Computed values

r2SCAN meta-GGA predicts that Cs2Na2ZrS3Se (P1) has a volume per atom of 37.8 Å³/atom.